Crystal & Space group & System & Method & Remark & Result \\
\hline
H$_{2}$Se/Mo(110), clean surface & - & coverage 0.89 per nm², reacted: split into Se (on Mo) and 2 × H (on Mo), 2 Se-H bonds opened & rev-vdW-DF2 & the same calculation in r2SCAN+rVV10 missed its lab check; other products may be lower & reactive adsorption energy from the gas (negative if exothermic) -4.83 eV \\
Ge(001)-(2×1):H surface, apart from the reacting sites & - & reaction Cl* + H* → HCl(g) (recombinative desorption) with one atom from each of two neighbouring top atoms that aren't dimerised (GeH-Cl and GeH-H), cell cross-section 2.56 nm² parallel to the surface & rev-vdW-DF2//r2SCAN+rVV10 & not checked against measurements & reaction energy (to the separated products) 0.50 eV; reaction energy (to the adsorbed products, before desorption) 0.35 eV; desorption energy of the gaseous product 0.14 eV \\
fluorinated monoclinic ZrO2(-111), with 18.0 F per nm² & - & reaction ZrI2* + 2 F* → Zr vacancy + ZrF2I2(g) at a top Zr atom (originally bonded to already come out onto the surface, 6.4 Å from its site, and has 6 F), in a rebuilt form of the surface, 1.33 nm² cell & ωB97M-V//r2SCAN+rVV10 & not checked against measurements; a state may be metastable; the surface has many rebuilt forms, and lower ones may exist; the surface is metastable, as it has a lower form & desorption energy of the etch product 2.48 eV \\
dissociation of adsorbed OH into adsorbed H and O on Ir(111) & - & - & rev-vdW-DF2 & not checked against measurements & reaction energy (each species adsorbed separately) -0.26 eV \\
atomic Br adsorbed on Si-terminated C54-TiSi2(111) & - & - & RPBE//rev-vdW-DF2 & the same calculation in rev-vdW-DF2 missed its lab check on binding energies & harmonic free energy of adsorption at 10 Pa (200 °C) -1.44 eV; harmonic free energy of adsorption at 10 Pa (300 °C) -1.24 eV; harmonic free energy of adsorption at 10 Pa (400 °C) -1.04 eV \\
α-Al$_{2}$O$_{3}$ & R-3c & substitutional selenium on the oxygen site ($\mathrm{Se_{O}}$), uncharged & HSE06 & - & on-site force constant of Se (softest direction) 13.3 eV/Å²; on-site force constant of Se (intermediate direction) 31.8 eV/Å²; on-site force constant of Se (stiffest direction) 43.6 eV/Å² \\
CuAl2 & I4/mcm & free-standing 1.1 nm thick (100) film, 11 atomic layers, both faces Al-terminated and cut 1.09 Å above the next Al layer & r2SCAN & not checked against measurements & excess energy over the bulk crystal (0 K, surplus atoms referred to Al metal) 0.208 eV/atom; excess energy per nominal surface area (0 K, surplus atoms referred to Al metal) 1.28 J/m² \\
CF$_{2}$ adsorbate on dimerized Si$_{0.5}$Ge$_{0.5}$(100), 2×1 reconstruction, every dimer atom carrying exactly one H & - & coverage 0.82 per nm², reacted: its C on 1 Ge and 1 Si, inserted into a surface bond, and in the surface 1 Ge-Si bond opened & HSE06-D3//r2SCAN+rVV10 & not checked against measurements; one random arrangement of the alloy; other products may be lower & reactive adsorption energy from the gas (negative if exothermic) -2.25 eV \\
wurtzite CoO(0001) with 5.7 bridging OH per nm² (a model of cobalt's native oxide) & - & MoCl5 adsorbed on a full inhibitor layer of aniline (bound by aniline + OH* → C6H6N* + H2O; 3.6 per nm²), 1.40 nm² cell & r2SCAN+rVV10 & it binds more strongly between the inhibitors; the adsorbed precursor is ionized, so this holds only at about one per cell & shortest distance from the molecule's Cl to an inhibitor's H 2.45 Å; shortest distance from the molecule's Cl to the surface's H 2.33 Å; height of the precursor's Mo above the undisturbed layer's top heavy atom -0.3 Å; net Bader charge of the adsorbed molecule -0.88 e \\
gaseous GeBr3I & - & name: tribromoiodogermane & B2GP-PLYP-D3(BJ)//ωB97X-D3(BJ) & - & vertical ionization energy 9.99 eV \\
bare a-InGaZnO$_{4}$ surface & - & surface Zn atom (bonded to 2 O, and to Ru of the adsorbate; 0.9 Å below the adsorbate-free surface's top heavy atom) beside intact adsorbed Ru(EtCp)2, at a coverage of 0.86/nm² & r2SCAN ΔSCF on r2SCAN+rVV10 geometries & its lab check passed, but had no case like this; one small patch, and a learned potential made the glass; its calibration, in a metal, may not carry over; a bond of the surface opens & core-level Zn 2p3/2 binding energy (from the vacuum level of the adsorbate-free surface, calibrated to one measured line) 1027.60 eV \\
CH$_{3}$C(O)NCH$_{2}$(a) → CH$_{3}$C(O)NCH(a) + H(a) on the Cu(111) facet & - & - & harmonic transition-state theory on RPBE//rev-vdW-DF2 & - & log10 of the forward rate constant in s⁻¹ (200 °C) 0.5; log10 of the forward rate constant in s⁻¹ (300 °C) 2.7; log10 of the forward rate constant in s⁻¹ (400 °C) 4.4; log10 of the backward rate constant in s⁻¹ (300 °C, per site at unit coverages) 8.4; log10 of the reaction probability per collision from the gas (300 °C) -15.6 \\
h-BN & - & substitutional antimony on the boron site ($\mathrm{Sb_{B}}$) & r2SCAN+rVV10 with HSE06 band edges & a charge may not be stable & highest stable charge 2 e \\
B(OH)$_{3}$(aq) + H$_{2}$O = B(OH)$_{4}$⁻ + H⁺ & - & - & ωB97M-V/SMD//B3LYP-D4 with no outer waters and a literature proton hydration energy & this method missed its lab check; the method's mean absolute error on like measurements is 4.1 log units & pKa at 25 °C 12.5; standard Gibbs energy of reaction at 25 °C 71.4 kJ/mol \\
the gas-phase dissociative ionization e⁻ + BMe2I → BMe2 + I⁺ + 2 e⁻ & - & - & PBE0-D3(BJ)//ωB97X-D3(BJ) & not checked against measurements & thermochemical threshold energy at 0 K 14.05 eV \\
gas-phase reaction CH3N(CH3)CH2CH2NCH2 → CH3N(CH3)CH2CH2 + CH2N & - & - & a collision-limit estimate on CCSD(T)//PBE0-D3(BJ) with Lindemann falloff & not checked against measurements & log10 of an upper bound on the rate constant in s⁻¹ (300 °C, in 100 Pa of N2) -7.6 \\
breakdown of CH$_{2}$C already adsorbed on rhodium (211) into CH$_{2}$* and adsorbed C & - & - & RPBE//rev-vdW-DF2 & - & activation barrier from the adsorbed reactant 1.27 eV \\
monoclinic HfO$_{2}$ & - & substitutional fluorine on the oxygen site ($\mathrm{F_{O}}$), charge -1, on the O site with 3 Hf at 2.04 to 2.14 Å, atom: F with 3 Hf at 2.16 to 2.26 Å and 6 O at 2.48 to 2.78 Å, part of the defect & r2SCAN ΔSCF & such values missed their lab check, which had only other elements & initial-state part of the F 1s shift (relative to F on O's site at charge +1) -0.60 eV \\
V_O–S complex near the a-HfO$_{2}$/a-InGaZnO$_{4}$ interface & - & distance from interface 1 into the amorphous InGaZnO$_{4}$: 0.8 Å & r2SCAN & one site in one model; a metastable level in HSE06; the glass itself may hold the carrier; includes a wider rearrangement of the stack; the same calculation in HSE06 missed its lab check & transition level above valence band of amorphous InGaZnO4 (+3/+2) 0.78 eV; transition level above valence band of amorphous InGaZnO4 (+1/0) 0.87 eV \\
4H-SiC & - & fluorine–phosphorus complex ($\mathrm{F_{C}}$–$\mathrm{P_{Si}}$), 4H polytype, charge +2, on the C site with 4 Si at 1.89 Å and the Si site with 4 C at 1.89 to 1.90 Å, atom: C with 1 P at 1.87 Å and 3 Si at 1.90 to 1.91 Å, 1.9 Å from the defect & HSE06 ΔSCF on r2SCAN geometries & such values missed their lab check & core-level C 1s binding-energy shift (relative to the same site in the perfect crystal) 1.26 eV; core-level C 1s binding-energy shift (relative to the mean over C's sites in the perfect crystal) 1.28 eV \\
gas-phase reaction ReCp(CO)2(PF3) → ReCp(CO)2 + PF3 & - & - & ωB97M(2)//PBE0-D3(BJ) & not checked against measurements & bond dissociation enthalpy at 298 K 291.9 kJ/mol \\
Si at the (11-22)[1-100] symmetric tilt boundary in hexagonal close-packed Ru & - & boundary loaded with 1.06 solute atoms per nm² & r2SCAN & this method missed its lab check & segregation energy from its most stable site in bulk Ru (negative if bound) (most stable site) -0.33 eV \\
α-cristobalite SiO2(101) with 4.9 single silanols per nm² & - & O atom (in C6H18N3O3Sn; bonded to 2 O) of the adsorbed product of the step O-Sn(NMe2)3* + O3 → O-Sn(NMe2)2(NMeCH2-OOOH)* (earlier: Sn(NMe2)4 binds at O-H and loses NMe2 as HNMe2), coverage 0.61 per nm² & r2SCAN ΔSCF on r2SCAN+rVV10 geometries & its lab check passed, but had no case like this; the product may have lower forms; less sure, as electrons probably drifted into a level that the hole pulls down & core-level O 1s binding energy (from the vacuum level of the adsorbate-free surface, calibrated to one measured line) 540.89 eV; core-level O 1s binding-energy shift (relative to the substrate's own line) 2.92 eV; final-state (screening) part of the O 1s shift (relative to the substrate's own line) -0.50 eV \\
amorphous Si2N2O with 1.7 NH2, 3.4 OH and 3.4 NH per nm² & - & etch step (*NH)2(*O)SiF + HF(g) → (*NH)(*O)SiF2 + *NH2 (HF breaking the Si-N back bond), at the Si that starts bonded to F at 1.59, O at 1.64, N at 1.69 and N at 1.71 Å, whose 1.71 Å bond breaks, 1.18 nm² cell & r2SCAN+rVV10 & one patch of a glass that a learned potential made; one site of one small amorphous model; the surface is metastable, as it has a lower form & highest occupied level of the slab (before the step, relative to vacuum) -5.53 eV; lowest unoccupied level of the slab (before the step, relative to vacuum) -1.09 eV; change in the cell's outward dipole (at the transition state, from the surface before the step) -0.43 e Å; Hirshfeld charge of the reacting N atom (at the transition state) -0.23 e \\